{"formula": "Sr4AgAu3Bi4", "sg": "Cm", "xc": "r2SCAN", "mean bond length at the Au site for 3-fold coordination [Å]": 2.818, "mean bond length at the Ag site for 3-fold coordination [Å]": 2.808}
{"formula": "Hf2ZrN", "sg": "Cmmm", "case": "-1.2% uniaxial strain along [010]", "xc": "rMS-RPBEl", "atomic volume [A^3/atom]": 17}
{"formula": "Ba₂LiAuAs₂", "sg": "P6̄m2, hexagonal", "case": "(101̄0) plane strained biaxially by +1%", "xc": "PBEsol", "min. optical phonon freq. at Γ (imag. as negative) [1/cm]": 62.51}
{"formula": "RuNi₂Ge₄", "sg": "R3̄m, rhombohedral", "xc": "MACE-MPA-0 (machine-learned potential)", "remark": "without LO-TO splitting", "highest optical phonon frequency at Γ [1/cm]": 230}
{"formula": "Rh₃Co", "sg": "Pm3̄m, cubic", "xc": "r2SCAN", "average DOS within approximately ±0.2 eV of the Fermi level [states/eV per atom]": 0.947, "mean carrier speed at the Fermi energy [10⁵ m/s]": 4.398, "spin polarisation near the Fermi level [%]": -35.27, "maximum local spin moment [μB]": 2.293}
{"formula": "Li₄HgP₂", "sg": "R3̄m, rhombohedral", "xc": "GAM", "heat of formation [eV/atom]": -0.2}
{"formula": "Cu₃AsSe₄", "sg": "P4̄3m, cubic", "case": "at 0.5 GPa", "xc": "HSE06", "atomic volume [A^3/atom]": 21}
{"formula": "Sc₃CoAl₃Si₂", "sg": "P6̄2m, hexagonal", "xc": "MACE-MPA-0 (machine-learned potential)", "elastic stiffness c44 [GPa]": 97.77, "highest zone-center phonon frequency of the computed cell [1/cm]": 335.5, "VRH Poisson's ratio": 0.223, "aggregate compressional wave velocity V_P [km/s]": 7.506, "aggregate shear-wave velocity V_S [km/s]": 4.482, "Debye temperature from elastic constants [K]": 582.3}
{"formula": "In2BiSb3Te2", "sg": "P1", "xc": "PET-OMat-S (machine-learned potential)", "G_Hill [GPa]": 13.59, "modulus of elasticity (Hill average) [GPa]": 33.37, "highest zone-center phonon frequency of the computed cell [1/cm]": 150.2, "mixing energy relative to InSb₂Te and InBi₂Te in the P1̄ structure [meV per atom]": -2.489, "VRH Poisson's ratio": 0.227, "aggregate compressional wave velocity V_P [km/s]": 2.384}
{"formula": "InMg", "sg": "P4/mmm", "xc": "SevenNet-0 (machine-learned potential)", "min. optical phonon freq. at Γ (imag. as negative) [1/cm]": 119.4}
{"formula": "CsPdO₆I", "sg": "P312, trigonal", "xc": "PBEsol", "remark": "without LO-TO splitting", "highest optical phonon frequency at Γ [1/cm]": 647}
{"formula": "MoSnO₄", "sg": "P2₁3, cubic", "xc": "r2SCAN", "hole effective mass (harmonic mean over directions) [mₑ]": 2.877}